1. amorphous SiO2 with a surface OH density of 4.1 nm⁻², etch step (*O)SiF3 + MeOH(g) → *OH + SiF3(OCH3)(g) (MeOH breaking the last Si-O back bond; once the site has reacted with 2 HF), at the silicon atom originally bound to fluorine at 1.56, 1.57 and 1.57 Å and to oxygen at 1.60 Å, with the 1.60 Å bond being cleaved, 1.45 nm² slab model: HSE06-D3(BJ)//r²SCAN+rVV10 (remark: not checked against measurements; one patch of a glass that a learned potential made; one site of one small amorphous model; the surface is metastable, as it has a lower form) adsorption energy before reaction (negative if bound) -0.65 eV, reaction energy (from the separated reactants to the separated products) 0.34 eV, reaction energy (from the separated reactants to the separated products, at the best site found) 0.14 eV, reaction energy (from the separated reactants to the adsorbed products, before desorption) -0.33 eV
2. chlorine-terminated Si(110) surface, reaction GeCl2(g) + Cl* → GeCl3* (insertion in a surface bond) at a surface Si atom, surface supercell of 1.25 nm²: HSE06-D3(BJ)//r²SCAN+rVV10 (remark: not checked against measurements; includes the strain of a crowded layer) adsorption energy before reaction (negative if bound) -0.50 eV, reaction energy (from the separated reactants to the product) 0.21 eV
3. β-Si3N4(0001) with surface group densities of 6.0 nm⁻² for NH2 and 6.0 nm⁻² for NH, etch step (*N)2(*NH)SiF + NH3(g) → (*N)2SiF(NH2)···*NH2 (NH3 adding across the Si-N back bond (to *NH)), in-plane cell area of 1.50 nm²: HSE06-D3(BJ)//r²SCAN+rVV10 with a CCSD(T) cluster correction (remark: not checked against measurements) adsorption energy before reaction (negative if bound) -0.32 eV, reaction energy (from the separated reactants to the product) 1.39 eV
4. hydroxylated m-HfO2(-111), OH_t = 2.3 nm⁻² and OH_br = 2.3 nm⁻² (t = terminal, br = bridging), reaction O-H* + Sn(NMe2)4 → O-Sn(NMe2)3* + HNMe2 (first ligand exchange), surface supercell of 1.31 nm²: rev-vdW-DF2//r²SCAN+rVV10 (remark: not checked against measurements) adsorption energy before reaction (negative if bound) -1.82 eV, reaction energy (from the separated reactants to the separated products) -1.97 eV, reaction energy (from the separated reactants to the separated products, at the best site found) -2.56 eV, reaction energy (from the separated reactants to the adsorbed products, before desorption) -2.56 eV, desorption energy of the gaseous product 0.59 eV
5. Ge(100)-(2×1) surface with every surface dimer terminated by one Cl per atom, etch step (*Ge)2(*GeCl)GeCl + H(g) → (*Ge)2GeHCl + *GeCl• (H• breaking the Ge-Ge dimer bond), cell area 1.28 nm²: RPBE//r²SCAN+rVV10 (remark: not checked against measurements; the radical is already chemically bound) adsorption energy before reaction (negative if bound) -0.37 eV
6. Si(001)-(2×1):Cl, reaction SiH2(g) + Cl* → SiH2Cl* (insertion in a surface bond) at a surface Ge atom next to Ge, surface supercell of 2.36 nm²: ωB97M-V//r²SCAN+rVV10 with a CCSD(T) cluster correction (remark: not checked against measurements; a structure isn't fully relaxed) adsorption energy before reaction (negative if bound) -1.59 eV, reaction energy (from the separated reactants to the product) -3.15 eV